Simulation summary

## Rb<sub>2</sub>MnSe<sub>2</sub> (space group Ibam)
GGA-PBEsol results
largest single-site spin moment (m<sub>max</sub>): 4.507 μ_B

## rock-salt caesium chloride, pressurized to 4 GPa
HSE06@PBE results
theoretical band-gap energy: 6.33 eV
measured: CsCl (Pm-3m) at ambient pressure: band gap 8.3 eV

## TiMo (space group Cmmm), +1% uniaxial strain along [010]
EAM (force field) results
remark: doubtful: it relaxed to a cell whose proportions differ from the given one's by over 8%
volume per atom: 16.6 Å^3/atom

## FeAl (space group Pm-3m), +1.2% biaxial strain in the (001) plane
CHGNet 0.3.0 (machine-learned potential) results
strain energy per atom: 1.570 meV per atom
mean biaxial stress (tension positive): 1.524 GPa

## body-centered cubic titanium
DFT-LDA results
remark: doubtful: the cell is unstable against strain in DFT
second-order elastic constant C<sub>11</sub>: 119.6 GPa
second-order elastic constant C<sub>12</sub>: 129.5 GPa
second-order elastic constant C<sub>44</sub>: 36.86 GPa

## Ca<sub>4</sub>VMn<sub>2</sub>O<sub>10</sub> (space group I4/mmm)
r2SCAN meta-GGA results
magnetization M: 0.40 μB per atom

## WMo2N3 (space group P-6m2)
DFT-LDA results
DOS within ~0.4 eV of E<sub>F</sub>: 0.452 states/eV per atom

## vacancy-ordered double perovskite cesium hexachlorotungstate(IV)
GGA-PBE results
DOS within ~0.2 eV of E<sub>F</sub>: 1.472 states/eV per atom